DFT results

tetragonal CdCu2Sr2O2Se2 (space group I4/mmm, No. 139) (in the unit cell of Sr2Cu2ZnO2Se2) was studied in r2SCAN, where its calculated band gap E_g equals 0.00 eV.
Within HSE06, cubic InPd3 (space group Pm-3m, No. 221) ([111] axis strained by +1.6%, remaining dimensions unchanged) is found to have a D(E) averaged from about 0.2 eV below to about 0.2 eV above E_F of 0.418 states/eV per atom and an average electron speed at the Fermi level of 6.468 10⁵ m/s.
Within r2SCAN, tetragonal Pd6ScSb (space group P4/mmm, No. 123) (ε_biax = +1.2% in the (100) plane) is found to have a unit-cell edge length c of 4.075 Å, a ρ_calc of 10.32 g cm⁻³, an average nearest-neighbor distance of 2.773 Å, a shortest Sb–neighbor distance in the first coordination shell of 2.789 Å, a largest Sb–ligand distance in the first coordination shell of 2.869 Å and an out-of-plane strain ε_⊥ for the (100) orientation of -0.963 %.
Within PBEsol, rhombohedral CsTmTe2 (space group R-3m, No. 166) is found to have a magnetic moment of 0.44 μB per atom.
rhombohedral ScIn3O6 (space group R-3, No. 148) (under +5.4% shear between [11-20] and [0001]) was studied in r2SCAN (remark: doubtful), where its hole conductivity effective mass (directional harmonic mean) equals 2.239 m0.
Within r2SCAN, tetragonal TaScMg (space group I4mm, No. 107) (in the unit cell of MgScZr) is found to have an average nearest-neighbor distance of 3.069 Å and an average distance from the Ta site to its 12 nearest neighbors of 3.136 Å.
tetragonal SnIn3Pd12 (space group P4/mmm, No. 123) was studied in SevenNet-l3i5 (machine-learned potential), where its C44 equals 60.46 GPa, its Hill-averaged Poisson ratio equals 0.363, its longitudinal sound speed in the polycrystalline material equals 4.324 km s⁻¹, its polycrystalline transverse sound velocity equals 2.007 km s⁻¹ and its Debye temperature Θ_D from the average sound velocity equals 264.0 K.
Within LDA, CuInSn6 (space group R-3) (-1.2% uniaxial strain along [1-100]) is found to have a D(E) averaged from about 0.2 eV below to about 0.2 eV above E_F of 0.469 states/eV per atom, a total energy per atom referenced to zero strain of 0.368 meV atom⁻¹ and a uniaxial stress (tension positive) of -0.470 GPa.